Simulation summary

r²SCAN+rVV10 predicts that Be and Si co-doped wurtzite GaN (12.5% and 12.5% of cation sites, respectively) (zero stress, one Ga₃₆Be₆Si₆N₄₈ special quasirandom structure (SQS), single-domain) (remark: not checked against measurements) has an elastic constant C11 of 380 GPa, an elastic constant C12 of 133 GPa, an elastic constant C13 of 96 GPa, an elastic constant C33 of 399 GPa and an elastic constant C44 of 105 GPa.

r2SCAN predicts that polar orthorhombic ZrO₂ with Ce substituting for 9.38% of the cations (zero stress, single Zr₂₉Ce₃O₆₄ SQS, single domain, axis 1 ∥ long axis, axis 3 ∥ P (fluorite reference)) (remark: not checked against measurements) has an elastic constant C11 of 333 GPa, an elastic constant C22 of 378 GPa, an elastic constant C33 of 373 GPa, an elastic constant C23 of 130 GPa, an elastic constant C13 of 105 GPa and an elastic constant C12 of 132 GPa.

HSE06 predicts that Ca and Hf co-doped wurtzite GaN (12.5% and 12.5% of cation sites, respectively) (zero stress, one Ga₃₆Ca₆Hf₆N₄₈ special quasirandom structure (SQS), single-domain) (remark: not checked against measurements) has an elastic constant C11 of 275 GPa, an elastic constant C12 of 128 GPa, an elastic constant C13 of 108 GPa, an elastic constant C33 of 250 GPa and an elastic constant C44 of 77 GPa.

PBEsol predicts that Al-substituted polar orthorhombic HfO₂ with Al on 12.5% of cation sites and 3.12% of the O sites vacant to compensate it (Hf₂₈Al₄O₆₂ SQS (one configuration), (111) film, in-plane strain -2% biaxial, single domain, long axis labelled 1, polarization axis labelled 3 with its sense taken from the fluorite parent) (remark: not checked against measurements; a more distorted form of the stress-free polar phase is lower) has an elastic constant C11 of 254 GPa, an elastic constant C22 of 343 GPa, an elastic constant C33 of 327 GPa, an elastic constant C23 of 98 GPa, an elastic constant C13 of 55 GPa and an elastic constant C12 of 95 GPa.

LDA predicts that Ba-substituted polar orthorhombic HfO₂ with Ba on 3.12% of cation sites and 1.56% of the O sites vacant to compensate it (Hf₃₁BaO₆₃ SQS (one configuration), (001) film, in-plane strain +3% biaxial, single domain, long axis labelled 1, polarization axis labelled 3 with its sense taken from the fluorite parent) (remark: not checked against measurements) has an elastic constant C11 of 209 GPa, an elastic constant C22 of 334 GPa, an elastic constant C33 of 326 GPa, an elastic constant C23 of 97 GPa, an elastic constant C13 of 61 GPa and an elastic constant C12 of 47 GPa.

r2SCAN predicts that Sr-substituted polar orthorhombic ZrO₂ with Sr on 3.12% of cation sites and 1.56% of the O sites vacant to compensate it (Zr₃₁SrO₆₃ SQS (one configuration), (111) film, in-plane strain +2% biaxial, single domain, long axis labelled 1, polarization axis labelled 3 with its sense taken from the fluorite parent) (remark: not checked against measurements) has an elastic constant C11 of 253 GPa, an elastic constant C22 of 347 GPa, an elastic constant C33 of 352 GPa, an elastic constant C23 of 108 GPa, an elastic constant C13 of 68 GPa and an elastic constant C12 of 91 GPa.

PBEsol gives Zn and Zr co-doped wurtzite AlN (8.33% and 8.33% of cation sites, respectively) (single-domain (0001) epitaxial film, +2% biaxial strain, alloy modeled by one Al₄₀Zn₄Zr₄N₄₈ SQS) (remark: not checked against measurements) an elastic constant C11 of 309 GPa, an elastic constant C12 of 117 GPa, an elastic constant C13 of 112 GPa, an elastic constant C33 of 243 GPa and an elastic constant C44 of 104 GPa.

HSE06 gives B-doped wurtzite AlN with B on 8.33% of cation sites, confined to alternate (0001) planes (Al₄₄B₄N₄₈ supercell, cell relaxed to zero stress, no domain walls) (remark: not checked against measurements) an elastic constant C11 of 421 GPa, an elastic constant C12 of 146 GPa, an elastic constant C13 of 115 GPa, an elastic constant C33 of 397 GPa and an elastic constant C44 of 128 GPa.

PBEsol predicts that Ca-substituted polar orthorhombic HfO₂ with Ca on 6.25% of cation sites and 3.12% of the O sites vacant to compensate it (Hf₃₀Ca₂O₆₂ SQS (one configuration), (111) film, in-plane strain -2% biaxial, single domain, long axis labelled 1, polarization axis labelled 3 with its sense taken from the fluorite parent) (remark: not checked against measurements) has an elastic constant C11 of 392 GPa, an elastic constant C22 of 372 GPa, an elastic constant C33 of 372 GPa, an elastic constant C23 of 132 GPa, an elastic constant C13 of 136 GPa and an elastic constant C12 of 167 GPa.

r²SCAN+rVV10 gives Er-substituted polar orthorhombic ZrO₂ with Er on 6.25% of cation sites and 1.56% of the O sites vacant to compensate it (Zr₃₀Er₂O₆₃ SQS (one configuration), (111) film, in-plane strain +2% biaxial, single domain, long axis labelled 1, polarization axis labelled 3 with its sense taken from the fluorite parent) (remark: not checked against measurements) an elastic constant C11 of 289 GPa, an elastic constant C22 of 360 GPa, an elastic constant C33 of 362 GPa, an elastic constant C23 of 112 GPa, an elastic constant C13 of 81 GPa and an elastic constant C12 of 105 GPa.

r2SCAN predicts that Gd-substituted polar orthorhombic Hf₀.₅Zr₀.₅O₂ with Gd on 6.25% of cation sites and 1.56% of the O sites vacant to compensate it (Hf₁₅Zr₁₅Gd₂O₆₃ SQS (one configuration), (001) film, in-plane strain -3% biaxial, single domain, long axis labelled 1, polarization axis labelled 3 with its sense taken from the fluorite parent) (remark: not checked against measurements) has an elastic constant C11 of 445 GPa, an elastic constant C22 of 381 GPa, an elastic constant C33 of 421 GPa, an elastic constant C23 of 152 GPa, an elastic constant C13 of 144 GPa and an elastic constant C12 of 206 GPa.

PBEsol predicts that polar orthorhombic (space group No. 29) ZrO₂ co-substituted with La (6.25% of cation sites) and Gd (6.25% of cation sites) plus compensating O-site vacancies (3.12% of O sites) (zero stress, single Zr₂₈La₂Gd₂O₆₂ SQS, single domain, axis 1 ∥ long axis, axis 3 ∥ P (fluorite reference)) (remark: not checked against measurements; the polar phase is strongly distorted) has an elastic constant C11 of 293 GPa, an elastic constant C22 of 364 GPa, an elastic constant C33 of 360 GPa, an elastic constant C23 of 133 GPa, an elastic constant C13 of 99 GPa and an elastic constant C12 of 132 GPa.

PBEsol gives orthorhombic Pca2₁ Hf₀.₅Zr₀.₅O₂ (Hf₁₆Zr₁₆O₆₄ SQS (one configuration), (101) film, in-plane strain +1% biaxial, single domain, long axis labelled 1, polarization axis labelled 3 with its sense taken from the fluorite parent) (remark: not checked against measurements) an elastic constant C11 of 356 GPa, an elastic constant C22 of 389 GPa, an elastic constant C33 of 374 GPa, an elastic constant C23 of 124 GPa, an elastic constant C13 of 106 GPa and an elastic constant C12 of 133 GPa.

LDA predicts that wurtzite-structure GaN with 50% of its cation sites occupied by Sc (single-domain (0001) epitaxial film, +1% biaxial strain, alloy modeled by one Ga₂₄Sc₂₄N₄₈ SQS) (remark: not checked against measurements) has an elastic constant C11 of 268 GPa, an elastic constant C12 of 160 GPa, an elastic constant C13 of 134 GPa, an elastic constant C33 of 126 GPa and an elastic constant C44 of 91 GPa.

PBEsol gives polar orthorhombic (Pca21) ZrO2 with Sc on 6.25% of the cation sites and compensating vacancies on 1.56% of the O sites ((111) film at -3% biaxial strain, one quasi-random Zr30Sc2O63 cell, single domain, axis 1 the long one and 3 along the polarization as counted from fluorite) (remark: not checked against measurements) an elastic constant C11 of 403 GPa, an elastic constant C22 of 382 GPa, an elastic constant C33 of 367 GPa, an elastic constant C23 of 135 GPa, an elastic constant C13 of 146 GPa and an elastic constant C12 of 186 GPa.

r2SCAN gives La- and F-doped o-HfO₂ (Pca2₁), La on 6.25% of cation sites and F on 3.12% of anion sites (zero stress, single Hf₃₀La₂O₆₂F₂ SQS, single domain, axis 1 ∥ long axis, axis 3 ∥ P (fluorite reference)) (remark: not checked against measurements) an elastic constant C11 of 333 GPa, an elastic constant C22 of 389 GPa, an elastic constant C33 of 387 GPa, an elastic constant C23 of 134 GPa, an elastic constant C13 of 102 GPa and an elastic constant C12 of 135 GPa.

HSE06 predicts that Zn and V co-doped wurtzite AlN (33.3% and 16.7% of cation sites, respectively) (zero stress, one Al₂₄Zn₁₆V₈N₄₈ special quasirandom structure (SQS), single-domain) (remark: not checked against measurements) has an elastic constant C11 of 303 GPa, an elastic constant C12 of 127 GPa, an elastic constant C13 of 104 GPa, an elastic constant C33 of 264 GPa and an elastic constant C44 of 79 GPa.

PBEsol predicts that Dy-substituted polar orthorhombic Hf₀.₅Zr₀.₅O₂ with Dy on 18.8% of cation sites and 4.69% of the O sites vacant to compensate it (zero stress, single Hf₁₃Zr₁₃Dy₆O₆₁ SQS, single domain, axis 1 ∥ long axis, axis 3 ∥ P (fluorite reference)) (remark: not checked against measurements; the polar phase is strongly distorted; a more distorted form of the stress-free polar phase is lower) has an elastic constant C11 of 298 GPa, an elastic constant C22 of 368 GPa, an elastic constant C33 of 351 GPa, an elastic constant C23 of 129 GPa, an elastic constant C13 of 96 GPa and an elastic constant C12 of 130 GPa.

r2SCAN gives wurtzite-type AlN with Sc substituting 16.7% of the cations in c-axis-oriented columns (Al₄₀Sc₈N₄₈ supercell, cell relaxed to zero stress, no domain walls) an elastic constant C11 of 353 GPa, an elastic constant C12 of 147 GPa, an elastic constant C13 of 119 GPa, an elastic constant C33 of 300 GPa and an elastic constant C44 of 112 GPa.

r²SCAN+rVV10 gives Al-substituted polar orthorhombic HfO₂ with Al on 6.25% of cation sites, having compensating vacancies on 1.56% and uncompensated vacancies on 3.12% of its O sites (zero stress, single Hf₃₀Al₂O₆₁ SQS, single domain, axis 1 ∥ long axis, axis 3 ∥ P (fluorite reference)) (remark: not checked against measurements) an elastic constant C11 of 377 GPa, an elastic constant C22 of 393 GPa, an elastic constant C33 of 393 GPa, an elastic constant C23 of 136 GPa, an elastic constant C13 of 119 GPa and an elastic constant C12 of 150 GPa.

r²SCAN+rVV10 gives orthorhombic Pca2₁ ZrO₂ ((101) film with ε_xx = ε_yy = -1% in the film plane, monodomain, index 1 for the long axis, index 3 for the polarization direction relative to fluorite) (remark: not checked against measurements) an elastic constant C11 of 401 GPa, an elastic constant C22 of 383 GPa, an elastic constant C33 of 374 GPa, an elastic constant C23 of 128 GPa, an elastic constant C13 of 120 GPa and an elastic constant C12 of 164 GPa.

r²SCAN+rVV10 predicts that ferroelectric Pca21-phase ZrO₂ with uncompensated V_O (3.12% of O sites) (single-domain (111)-oriented film, -2% biaxial strain, Zr₃₂O₆₂ supercell, axis 1 along the long axis, axis 3 along the polarization referenced to fluorite) (remark: not checked against measurements) has an elastic constant C11 of 414 GPa, an elastic constant C22 of 380 GPa, an elastic constant C33 of 318 GPa, an elastic constant C23 of 120 GPa, an elastic constant C13 of 127 GPa and an elastic constant C12 of 179 GPa.

r2SCAN predicts that V- and N-doped o-HfO₂ (Pca2₁), V on 6.25% of cation sites and N on 3.12% of anion sites (zero stress, single Hf₃₀V₂O₆₂N₂ SQS, single domain, axis 1 ∥ long axis, axis 3 ∥ P (fluorite reference)) (remark: not checked against measurements) has an elastic constant C11 of 302 GPa, an elastic constant C22 of 391 GPa, an elastic constant C33 of 392 GPa, an elastic constant C23 of 125 GPa, an elastic constant C13 of 85 GPa and an elastic constant C12 of 113 GPa.

r2SCAN predicts that Mg and Ti co-doped wurtzite AlN (8.33% and 8.33% of cation sites, respectively) (single-domain (0001) epitaxial film, +3% biaxial strain, alloy modeled by one Al₄₀Mg₄Ti₄N₄₈ SQS) (remark: not checked against measurements) has an elastic constant C11 of 320 GPa, an elastic constant C12 of 103 GPa, an elastic constant C13 of 111 GPa, an elastic constant C33 of 222 GPa and an elastic constant C44 of 125 GPa.

r2SCAN gives wurtzite Zn0.67Mg0.33O with Be on 16.7% of the cation sites (stress-free, one quasi-random Zn24Mg16Be8O48 cell, single domain) (remark: not checked against measurements) an elastic constant C11 of 223 GPa, an elastic constant C12 of 119 GPa, an elastic constant C13 of 108 GPa, an elastic constant C33 of 210 GPa and an elastic constant C44 of 53 GPa.

HSE06 gives cation-codoped polar orthorhombic HfO₂ containing Sc (12.5% of cation sites) and Nb (12.5% of cation sites) (zero stress, single Hf₂₄Sc₄Nb₄O₆₄ SQS, single domain, axis 1 ∥ long axis, axis 3 ∥ P (fluorite reference)) (remark: not checked against measurements) an elastic constant C11 of 321 GPa, an elastic constant C22 of 401 GPa, an elastic constant C33 of 397 GPa, an elastic constant C23 of 123 GPa, an elastic constant C13 of 82 GPa and an elastic constant C12 of 117 GPa.

LDA predicts that wurtzite-structure ZnO with 8.33% of its cation sites occupied by Ca (single-domain (0001) epitaxial film, +1% biaxial strain, alloy modeled by one Zn₄₄Ca₄O₄₈ SQS) (remark: not checked against measurements) has an elastic constant C11 of 207 GPa, an elastic constant C12 of 130 GPa, an elastic constant C13 of 116 GPa, an elastic constant C33 of 180 GPa and an elastic constant C44 of 39 GPa.

PBEsol predicts that Zn and Si co-doped wurtzite AlN (8.33% and 8.33% of cation sites, respectively) (single-domain (0001) epitaxial film, +2% biaxial strain, alloy modeled by one Al₄₀Zn₄Si₄N₄₈ SQS) (remark: not checked against measurements) has an elastic constant C11 of 334 GPa, an elastic constant C12 of 108 GPa, an elastic constant C13 of 104 GPa, an elastic constant C33 of 296 GPa and an elastic constant C44 of 112 GPa.

r²SCAN+rVV10 gives cation-deficient wurtzite Al₀.₆₇Sc₀.₃₃N with 6.25% of cation sites vacant to compensate Si on 18.8% of cation sites (zero stress, one Al₂₀Sc₁₆Si₉N₄₈ special quasirandom structure (SQS), single-domain) (remark: not checked against measurements) an elastic constant C11 of 291 GPa, an elastic constant C12 of 145 GPa, an elastic constant C13 of 119 GPa, an elastic constant C33 of 195 GPa and an elastic constant C44 of 102 GPa.

PBEsol gives polar orthorhombic (Pca21) HfO2 with Ce on 6.25% of the cation sites, with the dopants filling adjacent cation planes in turn, normal to the polar phase's b axis (stress-free, Hf30Ce2O64 cell, single domain, axis 1 the long one and 3 along the polarization as counted from fluorite) (remark: not checked against measurements) an elastic constant C11 of 378 GPa, an elastic constant C22 of 389 GPa, an elastic constant C33 of 377 GPa, an elastic constant C23 of 132 GPa, an elastic constant C13 of 118 GPa and an elastic constant C12 of 152 GPa.

r²SCAN+rVV10 predicts that Ca and Ti co-doped wurtzite GaN (8.33% and 8.33% of cation sites, respectively) (zero stress, one Ga₄₀Ca₄Ti₄N₄₈ special quasirandom structure (SQS), single-domain) (remark: not checked against measurements) has an elastic constant C11 of 305 GPa, an elastic constant C12 of 134 GPa, an elastic constant C13 of 108 GPa, an elastic constant C33 of 307 GPa and an elastic constant C44 of 80 GPa.

HSE06 gives polar orthorhombic (space group No. 29) ZrO₂ co-substituted with La (12.5% of cation sites) and Ce (6.25% of cation sites) plus compensating O-site vacancies (3.12% of O sites) (zero stress, single Zr₂₆La₄Ce₂O₆₂ SQS, single domain, axis 1 ∥ long axis, axis 3 ∥ P (fluorite reference)) (remark: not checked against measurements; the polar phase is strongly distorted) an elastic constant C11 of 298 GPa, an elastic constant C22 of 366 GPa, an elastic constant C33 of 366 GPa, an elastic constant C23 of 129 GPa, an elastic constant C13 of 99 GPa and an elastic constant C12 of 112 GPa.